Formula  Symmetry  Case  Functional  Remark  Result
hafnium diboride  P6/mmm, #191  diffusion of interstitial iron  RPBE on r2SCAN geometries  not checked against measurements; a moment differs between the k-meshes; a structure wasn't relaxed in its final electronic state  migration barrier (within the (001) plane) 1.72 eV; migration barrier (in all three dimensions) 2.16 eV; energy of the true interstitial above the lowest form, where it takes a host atom's site 1.15 eV; migration barrier as a true interstitial, never resting on a host atom's site 0.58 eV
hafnium nitride  Fm-3m, #225  cadmium diffusion by exchange with a vacancy, on the N sublattice, in a pair with one N vacancy  optB86b-vdW on r2SCAN geometries  not checked against measurements; activation energies built on it missed their lab check  migration barrier (in all three dimensions) 3.23 eV; top of the highest hop in which the guest moves (above the lowest guest-vacancy pair) 2.84 eV
tantalum nitride  P-62m, #189  calcium diffusion by exchange with a vacancy, on the Ta sublattice, in a pair with one Ta vacancy  RPBE on r2SCAN geometries  not checked against measurements; activation energies built on it missed their lab check  migration barrier (within the (001) plane) 3.53 eV; upper bound on the migration barrier (in all three dimensions) 3.89 eV; top of the highest hop in which the guest moves (above the lowest guest-vacancy pair) 1.40 eV
diniobium nitride  P-31m, #162  diffusion of interstitial tungsten  HSE06 on r2SCAN geometries  not checked against measurements; a lower path may be missing; a hybrid on so coarse a k-mesh is unreliable in a metal  migration barrier (within the (001) plane) 2.37 eV